{"compound": "the gas-phase oxidative addition NiCl2 + H2O → NiH(OH)Cl2", "method": "ωB97X-D3(BJ)", "remark": "spin-contaminated; a species has a lower, rearranged form", "Ni Hirshfeld charge (product) [e]": 0.27}
{"compound": "the gas-phase oxidative addition Ni(PF3)3 + HI → NiHI(PF3)3", "method": "ωB97X-D3(BJ)", "remark": "the path may end in a higher isomer of the product", "Ni Hirshfeld charge (product) [e]": -0.18}
{"compound": "Ni(PF3)3 + H2O → NiH(OH)(PF3)3 (gas phase, oxidative addition)", "method": "ωB97X-D3(BJ)", "remark": "a species has a lower, rearranged form", "Ni Hirshfeld charge (product) [e]": -0.11}
{"compound": "the gas-phase oxidative addition Ni(PF3)3 + SiH4 → NiH(SiH3)(PF3)3", "method": "ωB97X-D3(BJ)", "remark": "a species has a lower, rearranged form; a species is a high-lying triplet, not what would really form", "Ni Hirshfeld charge (product) [e]": -0.13}
{"compound": "Ni(PF3)3 + Si2H6 → Ni(SiH3)2(PF3)3 (gas phase, oxidative addition)", "method": "ωB97X-D3(BJ)", "Ni Hirshfeld charge (product) [e]": -0.25}